Simulation summary

Compound & Space group & Functional & n(Au 5d) per atom summed over filled states & Band center ε_5d − E$_F$ of occupied Au states [eV] & n(Ge 4s) per atom summed over filled states & Band center ε_4s − E$_F$ of occupied Ge states [eV] & n(Ge 4p) per atom summed over filled states & Band center ε_4p − E$_F$ of occupied Ge states [eV] \\
\hline
Au$_2$GeSb & R-3m & DFT-r2SCAN & 9.6 & -4.94 & 1.7 & -8.33 & 2.8 & -3.62 \\